α-cristobalite SiO2(101) with 4.9 single silanols per nm², reaction O-H* + SiH2(NEt2)2 → O-SiH2(NEt2)* + HNEt2 (first ligand exchange), 1.63 nm² cell | r2SCAN+rVV10 | ZPE correction to the activation barrier, relative to the adsorbed state 0.08 eV | ZPE correction to the transition state energy, referenced to the separated reactants 0.08 eV | ΔZPE_ads before reaction -0.01 eV | change in zero-point energy from the separated reactants to the separated products 0.03 eV
(2×1) Si(100) with one fluorine atom chemisorbed on each atom of the surface dimers, etch step (*Si)2(*SiF)SiF + HF(g) → (*Si)(*SiF)SiF2 + *SiH (HF breaking the Si-Si back bond; biaxially strained by +2%), simulation cell of 1.23 nm² | r2SCAN+rVV10 | zero-point energy correction to the barrier relative to the adsorbed reactant -0.08 eV | zero-point energy correction to the TS energy with respect to the isolated reactants -0.02 eV | ZPE correction to E$_{ads}$ (before reaction) 0.05 eV | ΔZPE_rxn (separated reactants → product) 0.02 eV